DFT results

With GGA-PBEsol, we obtain for Cu₂EuSrAs₂ in P3̄m1 a lowest Γ-point phonon frequency excluding acoustic modes (imaginary reported as negative) of 85.57 1/cm. Calculations on Al₂In₃P₃As₂ in R3m (at 6 GPa) with r²SCAN yield a lowest Γ-point phonon frequency excluding acoustic modes (imaginary reported as negative) of 33.17 1/cm.